Compound, Space group, Case, Method, Remark, Result
cubic Y2O3, Ia-3, "Zr on Y's site, charge 0, spin 1/2, on the Y site with 6 O at a mean 2.28 Å, about C3 symmetry, nucleus: Zr with 6 O at 2.17 to 2.25 Å, part of the defect and with the most spin", HSE, -, ∫(ρ↑ − ρ↓) dV over the atom's Voronoi cell 0.472 electrons; spin-up minus spin-down s occupation in the atom's PAW sphere 0.048 electrons; d-orbital spin population in the atom's PAW sphere 0.289 electrons
diamond cubic Si, Fd-3m, "Au on Si's site next to Bi on Si's site, charge +1, spin 3/2, about C3v symmetry, nucleus: Au with 3 Si at 2.41 Å and 1 Bi at 2.75 Å, part of the defect and with the most spin", HSE, the ground state is unsure, ∫(ρ↑ − ρ↓) dV over the atom's Voronoi cell 0.465 electrons; spin-up minus spin-down s occupation in the atom's PAW sphere 0.013 electrons; atomic p spin population ρp (PAW sphere) 0.202 electrons; d-orbital spin population in the atom's PAW sphere 0.100 electrons
monoclinic HfO2, -, "interstitial Ir atom, charge +2, spin 1/2, about Ci symmetry, nucleus: Hf with 7 O at 2.04 to 2.23 Å, 7.03 Å from the atom with the most spin, mean of 2 alike", HSE, -, ∫(ρ↑ − ρ↓) dV over the atom's Voronoi cell 0.000 electrons
4H-SiC, P63mc, "C on Si's site next to O on C's site, 4H polytype, charge +1, spin 1/2, on the hexagonal site of C and the quasi-cubic site of Si, about Cs symmetry, nucleus: Si with 4 C at 1.88 to 1.93 Å, 3.04 Å from the atom with the most spin, mean of 2 alike", r2SCAN on HSE06 geometries, -, ∫(ρ↑ − ρ↓) dV over the atom's Voronoi cell 0.017 electrons